Simulation summary

## trigonal Mo$_2$HfO$_8$ [P$\bar{3}$1c, No. 163]
r²SCAN+rVV10 results
theoretical least direct gap: 3.72 eV
theoretical band gap with spin-orbit coupling: 3.57 eV